CuPd2Sc in P4/mmm, tetragonal by PBEsol -> average volume per atom 15 Å³ per atom
Zn2CuZr3 in P4/mmm, tetragonal by PBEsol -> average volume per atom 17 Å³ per atom
Zr2N2Se in P63/mmc, hexagonal, at 12 GPa by r2SCAN -> average volume per atom 14 Å³ per atom
MgCaSe2 in P4/mmm, tetragonal, -1% biaxial strain in the (100) plane by r2SCAN -> average volume per atom 23 Å³ per atom